Computed values

DFT (LDA) gives a sheet of Ga1 Te1 (both in-plane lattice constants changed by +2.4%) a valence band maximum below the vacuum level of 5.44 eV.

DFT (LDA) gives a sheet of WS2 a valence band maximum below the vacuum level of 5.95 eV.

DFT-PBEsol gives a sheet of Ge1 Sb2 Se2 Te2 (both in-plane lattice constants changed by +1.5%) (remark: doubtful) a valence band maximum below the vacuum level of 5.83 eV.

HSE06@PBE predicts that a sheet of BSb (+2% biaxial strain in its plane) has a valence band maximum below the vacuum level of 4.69 eV.

DFT (LDA) gives a sheet of ordered W₀.₅Mo₀.₅Se₂ (both in-plane lattice constants changed by +4%) a valence band maximum below the vacuum level of 5.60 eV.

DFT-r2SCAN gives a sheet of SnSSe (-2.4% uniaxial strain along a shortest lattice vector) (remark: doubtful) a valence band maximum below the vacuum level of 6.48 eV.

DFT-PBE predicts that a sheet of Mo1 S7 Te1 W3 (both in-plane lattice constants changed by -2.4%) (remark: doubtful) has a valence band maximum below the vacuum level of 5.07 eV.

HSEsol predicts that a sheet of Bi2 Se3 has a valence band maximum below the vacuum level of 6.52 eV.

DFT-PBEsol gives a sheet of Hf2 S10 Ti2 Zr1 (in-plane uniaxial ε = +1%, ⊥ shortest lattice translation, other dimensions kept constant) a valence band maximum below the vacuum level of 6.10 eV.

DFT-PBEsol predicts that a sheet of Sb2 Se3 (+4% uniaxial strain along the shortest lattice vector, other dimensions fixed) has a valence band maximum below the vacuum level of 5.30 eV.

DFT-PBEsol gives a sheet of Mo1 Se3 Te1 W1 (in-plane uniaxial ε = +1.5%, ⊥ shortest lattice translation, other dimensions kept constant) (remark: doubtful) a valence band maximum below the vacuum level of 5.35 eV.

HSE06@PBE predicts that a sheet of Bi2 Sb2 Se3 Te3 (both in-plane lattice constants changed by -0.8%) has a valence band maximum below the vacuum level of 5.41 eV.

DFT-PBE gives a sheet of Bi2 S3 (both in-plane lattice constants changed by +3.6%) a valence band maximum below the vacuum level of 6.56 eV.

DFT-PBE gives a sheet of In1 Sb1 Se1 Te2 (remark: doubtful) a valence band maximum below the vacuum level of 4.90 eV.

PBE0 predicts that a sheet of F4 Pb1 has a valence band maximum below the vacuum level of 12.39 eV.

HSE06@PBE predicts that a sheet of As2 S3 has a valence band maximum below the vacuum level of 6.30 eV.

WC predicts that a sheet of Pt1 Te2 has a valence band maximum below the vacuum level of 4.83 eV.

r²SCAN+SOC predicts that a sheet of Se1 Te1 W1 (remark: doubtful) has a valence band maximum below the vacuum level of 5.26 eV.

DFT-PBEsol gives a sheet of In2 Te3 (in the unit cell of Sb₂Te₃) a valence band maximum below the vacuum level of 4.78 eV.

PBE+SOC predicts that a sheet of As1 S1 Sb1 Te2 (both in-plane lattice constants changed by -2%) has a valence band maximum below the vacuum level of 4.68 eV.

DFT-PBEsol predicts that a sheet of Bi2 Br1 Cl1 O2 has a valence band maximum below the vacuum level of 7.21 eV.

DFT-PBE gives a sheet of GaSbSe2Te (+3% biaxial strain in its plane) (remark: doubtful) a valence band maximum below the vacuum level of 5.57 eV.

HSE06@PBE gives a sheet of Ga1 In3 S1 Se3 (both in-plane lattice constants changed by -1.2%) (remark: doubtful) a valence band maximum below the vacuum level of 6.41 eV.

DFT-PBE gives a sheet of Bi1 S6 Sb3 (remark: doubtful) a valence band maximum below the vacuum level of 6.02 eV.